According to v2-sregTM, RuCoNi2 [P-6m2] has a DOS within ~0.4 eV of E_F of 1.272 states/eV per atom, a spin polarisation near the Fermi level of -32.27 % and a maximum local spin moment of 1.858 Bohr magnetons.